Simulation summary

When the zirconium nickel germanide ZrNi₁₅Ge₄ in P4/mmm is calculated with r²SCAN, the Zr 4d partial density of states at the Fermi level per eV per Zr atom is 0.14, the Ni 3d partial density of states at the Fermi level per eV per Ni atom is 0.57, the Ge 4s partial density of states at the Fermi level per eV per Ge atom is 0.023 and the Ge 4p partial density of states at the Fermi level per eV per Ge atom is 0.12. When AsNi₂PSr₂ in P6̄m2 is calculated with r²SCAN, the Sr 4d partial density of states at the Fermi level per eV per Sr atom is 0.25, the Ni 3d partial density of states at the Fermi level per eV per Ni atom is 1.17, the As 4s partial density of states at the Fermi level per eV per As atom is 0.018, the As 4p partial density of states at the Fermi level per eV per As atom is 0.59 and the P 3p partial density of states at the Fermi level per eV per P atom is 0.52. When Sc2IrZn in Fm-3m is calculated with r²SCAN, the Sc 3d partial density of states at the Fermi level per eV per Sc atom is 0.55, the Ir 5d partial density of states at the Fermi level per eV per Ir atom is 0.27 and the Zn 3d partial density of states at the Fermi level per eV per Zn atom is 0.015. When the Y-Ru-Ga compound Y₂RuGa₃ in R3̄m is calculated with r²SCAN, the Y 4d partial density of states at the Fermi level per eV per Y atom is 0.61, the Ru 4d partial density of states at the Fermi level per eV per Ru atom is 1.32, the Ga 4s partial density of states at the Fermi level per eV per Ga atom is 0.026 and the Ga 4p partial density of states at the Fermi level per eV per Ga atom is 0.27.